{"compound": "titanium selenide (TiSe2)", "space_group": "C2/m, no. 12", "system": "Nb_Ti defect, 1 in 12", "method": "HSE06+D3(BJ)", "density of states within about 0.4 eV of the Fermi level [states/eV per atom]": 0.235}
{"compound": "intermetallic Pd15AgSn4", "space_group": "P4/mmm, no. 123", "system": "Ga_Sn defect (site 2 of 2), 1 in 8", "method": "PBEsol", "density of states within about 0.4 eV of the Fermi level [states/eV per atom]": 0.696}
{"compound": "1T-NbS2", "system": "Se_S defect, 5.56% Se", "method": "r²SCAN+D3(BJ)-ATM", "density of states within about 0.4 eV of the Fermi level [states/eV per atom]": 0.477}
{"compound": "Ta2NbO6", "space_group": "P42/mnm", "method": "HSEsol", "density of states within about 0.4 eV of the Fermi level [states/eV per atom]": 0.220}